Calculations on the reaction RuCl4* + SiI3* → RuCl3* + SiClI3* on Ru/Si-terminated CsCl-type RuSi(110) with rev-vdW-DF2 (remark: this method missed its lab check; the path may rise further; only an estimate, as no saddle converged; further bonds break past the saddle; the top lies below the separated reactants or products) yield an activation energy relative to the separately adsorbed reactants of 1.21 eV.
Calculations on the reaction H2O* + O* → 2 OH* on Ru(0001) precovered with 9.8 CO per nm² (1.02 nm² cell) with r²SCAN+rVV10//rev-vdW-DF2 (remark: the same calculation in rev-vdW-DF2 missed its lab check on clean surfaces' barriers) yield an activation energy relative to the separately adsorbed reactants of 0.68 eV, a reverse reaction barrier with respect to separately adsorbed products of 0.70 eV and a TS energy shift, covered minus clean surface, gas-referenced of 0.14 eV.
Calculations on the surface reaction CH₃C(O)₂CHC(CH₃)O* + O* ⟶ CH₃C(O)₂CHC(CH₂)O* + OH* on the Rh(211) slab with rev-vdW-DF2 (remark: this method missed its lab check) yield an activation energy relative to the separately adsorbed reactants of 0.98 eV.
Calculations on the surface reaction Ti(CH₃)₂* + H* → Ti(CH₃)* + CH₄* on the Al-terminated Al₃Ti(110) surface with rev-vdW-DF2 (remark: this method missed its lab check; the saddle is only one stage's, and another may be higher; a lower minimum lies just before the saddle; DFT didn't follow the whole path) yield an activation energy relative to the separately adsorbed reactants of 0.76 eV.
With rev-vdW-DF2, we obtain for the surface reaction MoO(OH)* + H* → MoO* + H₂O* on the Si-terminated Mo₅Si₃(110) surface (remark: this method missed its lab check; the saddle is only one stage's, and another may be higher; a lower path, on which other bonds change too, may exist; DFT didn't follow the whole path) an activation energy relative to the separately adsorbed reactants of 1.87 eV.
With optB88-vdW//rev-vdW-DF2, we obtain for the reaction Co(Cp)* + O* → Co(cyclo[CCHCHCHCH])* + OH* on Co(0001) (remark: the same calculation in rev-vdW-DF2 missed its lab check) an activation energy relative to the separately adsorbed reactants of 1.55 eV.
Calculations on the reaction NH* + O* → OH* + N* on Ni/Si-terminated NiSi(010) (axes b < a < c) with r²SCAN+rVV10//rev-vdW-DF2 (remark: the same calculation in rev-vdW-DF2 missed its lab check) yield an activation energy relative to the separately adsorbed reactants of 1.70 eV.
Calculations on the surface reaction C₂H₅* + O* ⟶ CH₃CH* + OH* on the Ir(111) slab with rev-vdW-DF2 (remark: this method missed its lab check) yield an activation energy relative to the separately adsorbed reactants of 1.17 eV.